DFT results

amorphous W77Cu23
functional: r2SCAN
remark: a learned potential made the glass; some cells are partly ordered; this method failed its lab check
thermal conductivity at 600 K: 10.7 W m⁻¹ K⁻¹

amorphous W51Hf39Ni10
functional: r2SCAN
remark: a learned potential made the glass; some cells are partly ordered; this method failed its lab check
thermal conductivity at 100 K: 1.97 W m⁻¹ K⁻¹
thermal conductivity at 150 K: 2.76 W m⁻¹ K⁻¹
thermal conductivity at 200 K: 3.53 W m⁻¹ K⁻¹
thermal conductivity at 250 K: 4.29 W m⁻¹ K⁻¹
thermal conductivity at 400 K: 6.59 W m⁻¹ K⁻¹
thermal conductivity at 500 K: 8.15 W m⁻¹ K⁻¹

amorphous Zr67Y33
functional: r2SCAN
remark: a learned potential made the glass; some cells are partly ordered; this method failed its lab check
thermal conductivity at 600 K: 8.58 W m⁻¹ K⁻¹

melt-quenched amorphous W₅₇Cu₄₃
functional: r2SCAN
remark: a learned potential made the glass; the alloy has partly unmixed; some cells are partly ordered; this method failed its lab check
thermal conductivity at 600 K: 10.5 W m⁻¹ K⁻¹

amorphous Ni50W24Ta14B12
functional: r2SCAN
remark: a learned potential made the glass; this method failed its lab check
thermal conductivity at 600 K: 10.1 W m⁻¹ K⁻¹

melt-quenched amorphous Ta₆₂Cu₂₃Ir₈Pt₇
functional: r2SCAN
remark: a learned potential made the glass; some cells are partly ordered; this method failed its lab check
thermal conductivity at 600 K: 9.72 W m⁻¹ K⁻¹

glassy Ti₄₂N₃₆Zr₂₂
functional: r2SCAN
remark: a learned potential made the glass; this method failed its lab check
thermal conductivity at 100 K: 1.39 W m⁻¹ K⁻¹
thermal conductivity at 150 K: 1.98 W m⁻¹ K⁻¹
thermal conductivity at 200 K: 2.53 W m⁻¹ K⁻¹
thermal conductivity at 250 K: 3.05 W m⁻¹ K⁻¹
thermal conductivity at 400 K: 4.60 W m⁻¹ K⁻¹
thermal conductivity at 500 K: 5.64 W m⁻¹ K⁻¹

glassy Zr₆₆Pd₂₁N₁₃
functional: r2SCAN
remark: a learned potential made the glass; this method failed its lab check
thermal conductivity at 100 K: 1.69 W m⁻¹ K⁻¹
thermal conductivity at 150 K: 2.38 W m⁻¹ K⁻¹
thermal conductivity at 200 K: 3.04 W m⁻¹ K⁻¹
thermal conductivity at 250 K: 3.69 W m⁻¹ K⁻¹
thermal conductivity at 400 K: 5.62 W m⁻¹ K⁻¹
thermal conductivity at 500 K: 6.91 W m⁻¹ K⁻¹

melt-quenched amorphous Ti₅₈Ca₂₄La₁₂W₆
functional: r2SCAN
remark: a learned potential made the glass; the alloy has partly unmixed; this method failed its lab check
thermal conductivity at 600 K: 7.82 W m⁻¹ K⁻¹

melt-quenched amorphous Ni₃₄Zr₂₅Ti₂₄P₁₇
functional: r2SCAN
remark: a learned potential made the glass; this method failed its lab check
thermal conductivity at 100 K: 1.62 W m⁻¹ K⁻¹
thermal conductivity at 150 K: 2.28 W m⁻¹ K⁻¹
thermal conductivity at 200 K: 2.90 W m⁻¹ K⁻¹
thermal conductivity at 250 K: 3.50 W m⁻¹ K⁻¹
thermal conductivity at 400 K: 5.31 W m⁻¹ K⁻¹
thermal conductivity at 500 K: 6.53 W m⁻¹ K⁻¹

melt-quenched amorphous Ti₅₀Cu₅₀
functional: r2SCAN
remark: a learned potential made the glass; this method failed its lab check
thermal conductivity at 600 K: 8.93 W m⁻¹ K⁻¹

amorphous Zr67W28Si5
functional: r2SCAN
remark: a learned potential made the glass; this method failed its lab check
thermal conductivity at 600 K: 10.4 W m⁻¹ K⁻¹

glassy Mo₅₄B₄₀P₆
functional: r2SCAN
remark: a learned potential made the glass; this method failed its lab check
thermal conductivity at 100 K: 2.03 W m⁻¹ K⁻¹
thermal conductivity at 150 K: 2.91 W m⁻¹ K⁻¹
thermal conductivity at 200 K: 3.74 W m⁻¹ K⁻¹
thermal conductivity at 250 K: 4.56 W m⁻¹ K⁻¹
thermal conductivity at 400 K: 7.03 W m⁻¹ K⁻¹
thermal conductivity at 500 K: 8.70 W m⁻¹ K⁻¹

melt-quenched amorphous Zr₅₆B₂₅Ir₁₄Si₅
functional: r2SCAN
remark: a learned potential made the glass; this method failed its lab check
thermal conductivity at 100 K: 1.55 W m⁻¹ K⁻¹
thermal conductivity at 150 K: 2.18 W m⁻¹ K⁻¹
thermal conductivity at 200 K: 2.78 W m⁻¹ K⁻¹
thermal conductivity at 250 K: 3.37 W m⁻¹ K⁻¹
thermal conductivity at 400 K: 5.16 W m⁻¹ K⁻¹
thermal conductivity at 500 K: 6.38 W m⁻¹ K⁻¹

amorphous W64Ta24Cu12
functional: r2SCAN
remark: a learned potential made the glass; this method failed its lab check
thermal conductivity at 600 K: 10.7 W m⁻¹ K⁻¹

melt-quenched amorphous Ti₄₇Zr₂₇Ni₂₆
functional: r2SCAN
remark: a learned potential made the glass; this method failed its lab check
thermal conductivity at 100 K: 1.89 W m⁻¹ K⁻¹
thermal conductivity at 150 K: 2.66 W m⁻¹ K⁻¹
thermal conductivity at 200 K: 3.39 W m⁻¹ K⁻¹
thermal conductivity at 250 K: 4.11 W m⁻¹ K⁻¹
thermal conductivity at 400 K: 6.26 W m⁻¹ K⁻¹
thermal conductivity at 500 K: 7.72 W m⁻¹ K⁻¹